Calculated properties

Formula, Symmetry, System, Method, Result
SiO2 (silica), C222_1, "+3% uniaxial strain along [001], other dimensions held", DFT-r2SCAN, mean distance to the nearest neighbour 1.610 Å; shortest distance from O to its first shell of neighbours 1.608 Å; longest distance from O to its first shell of neighbours 1.615 Å
PbSnSeTe, P4/mmm, +1.2% shear strain between [110] and [001], DFT-PBEsol, mean distance to the nearest neighbour 3.100 Å; shortest distance from Sn to its first shell of neighbours 3.100 Å; longest distance from Sn to its first shell of neighbours 3.116 Å
Ag5SnPbO6, P312, "-2.25% uniaxial strain along [11-20], other dimensions held", DFT-r2SCAN, mean distance to the nearest neighbour 2.143 Å; shortest distance from Sn to its first shell of neighbours 2.085 Å; longest distance from Sn to its first shell of neighbours 2.092 Å
Ag4CuNiSn2, Pm, "+2.4% biaxial strain in the (100) plane, other dimensions held", DFT-PBE, mean distance to the nearest neighbour 2.771 Å; shortest distance from Ni to its first shell of neighbours 2.678 Å; longest distance from Ni to its first shell of neighbours 3.321 Å
Hf3TaS3Se5, -, "two-dimensional (2D) nanosheet, +2% biaxial strain in its plane", DFT (LDA), mean distance to the nearest neighbour 2.539 Å; height between the outermost atoms 3.208 Å; shortest distance from Se to its first shell of neighbours 2.584 Å; longest distance from Se to its first shell of neighbours 2.664 Å
BaYAs, I4/mmm, "+2% biaxial strain in the (110) plane, other dimensions held", DFT-PBE, mean distance to the nearest neighbour 2.976 Å; shortest distance from As to its first shell of neighbours 2.888 Å; longest distance from As to its first shell of neighbours 3.547 Å
PtZnO2, P4/nmm, "-2.25% biaxial strain in the (001) plane, other dimensions held", rev-vdW-DF2, mean distance to the nearest neighbour 2.028 Å; shortest distance from O to its first shell of neighbours 2.011 Å; longest distance from O to its first shell of neighbours 2.079 Å
WS2 (tungsten disulfide), P6_3/mmc, "+2.4% biaxial strain in the (0001) plane, other dimensions held", PBE+D3(BJ), mean distance to the nearest neighbour 2.424 Å; shortest distance from W to its first shell of neighbours 2.424 Å; longest distance from W to its first shell of neighbours 2.424 Å
Mg2CdZn3O6, Cm, "-2.25% uniaxial strain along [001], other dimensions held", DFT-r2SCAN, mean distance to the nearest neighbour 1.969 Å; shortest distance from Cd to its first shell of neighbours 2.144 Å; longest distance from Cd to its first shell of neighbours 2.162 Å
Co4NiSi10, I4/mmm, "-3% biaxial strain in the (110) plane, other dimensions held", DFT-PBEsol, mean distance to the nearest neighbour 2.248 Å; shortest distance from Co to its first shell of neighbours 2.235 Å; longest distance from Co to its first shell of neighbours 2.270 Å
PbCd4Se5, Imm2, "+1.5% biaxial strain in the (010) plane, other dimensions held", DFT-PBE, mean distance to the nearest neighbour 2.736 Å; shortest distance from Se to its first shell of neighbours 2.703 Å; longest distance from Se to its first shell of neighbours 3.030 Å
Zr4SSeTe6, -, two-dimensional (2D) nanosheet, PBE+D3(BJ), mean distance to the nearest neighbour 2.752 Å; height between the outermost atoms 10.35 Å; lattice constant a 3.831 Å; lattice constant b 6.668 Å; mean distance from the Zr site to its 8 nearest neighbours 3.061 Å